Simulation summary

La5AgSe8 [I-4, #82]; r2SCAN+rVV10 shifted to the HSE06 gap; n(0): 2.87; high-frequency dielectric constant: 8.21; RI at 589 nm: 3.21; long-wavelength refractive-index anisotropy: 0.018; double refraction for 589 nm light: 0.053; lowest photon energy with direct absorption coefficient α_dir ≥ 1 μm⁻¹: 2.50 eV
InUBr6 [R-3, #148]; r2SCAN+U shifted to the HSE06 gap; n(0): 2.19; high-frequency dielectric constant: 4.81; RI at 589 nm: 1.42; long-wavelength refractive-index anisotropy: 0.044; double refraction for 589 nm light: 0.405; lowest photon energy with direct absorption coefficient α_dir ≥ 1 μm⁻¹: 1.85 eV
Na2AcIO6 [P21/c, #14]; r2SCAN shifted to the HSE06 gap; n(0): 1.80; high-frequency dielectric constant: 3.23; RI at 589 nm: 1.82; long-wavelength refractive-index anisotropy: 0.020; double refraction for 589 nm light: 0.021; Abbe's number: 44
RaVN2 [Cmce, #64]; r2SCAN shifted to the HSE06 gap; n(0): 3.11; high-frequency dielectric constant: 9.65; RI at 589 nm: 3.62; long-wavelength refractive-index anisotropy: 0.693; double refraction for 589 nm light: 2.212; lowest photon energy with direct absorption coefficient α_dir ≥ 1 μm⁻¹: 1.35 eV
letovicite (N3H13S2O8); r2SCAN+rVV10 shifted to the HSE06 gap; n(0): 1.55; high-frequency dielectric constant: 2.39; RI at 589 nm: 1.56; long-wavelength refractive-index anisotropy: 0.035; double refraction for 589 nm light: 0.036; Abbe's number: 87; vs experimental value: refractive index 1.526 (letovicite, single crystal, at 589 nm, single listed index)
Cs2LiCuF6 [P-3m1]; r2SCAN shifted to the HSE06 gap; n(0): 1.57; high-frequency dielectric constant: 2.45; RI at 589 nm: 1.59; long-wavelength refractive-index anisotropy: 0.027; double refraction for 589 nm light: 0.033; Abbe's number: 29
SrB2H6 [R3m, #160]; r2SCAN+rVV10 shifted to the HSE06 gap; n(0): 1.74; high-frequency dielectric constant: 3.03; RI at 589 nm: 1.77; long-wavelength refractive-index anisotropy: 0.066; double refraction for 589 nm light: 0.069; Abbe's number: 37
Cr(C3H6O)2(SCN)2 [P-1, #2]; r2SCAN+rVV10 shifted to the HSE06 gap; n(0): 1.77; high-frequency dielectric constant: 3.14; RI at 589 nm: 1.84; long-wavelength refractive-index anisotropy: 0.417; double refraction for 589 nm light: 0.479; lowest photon energy with direct absorption coefficient α_dir ≥ 1 μm⁻¹: 2.66 eV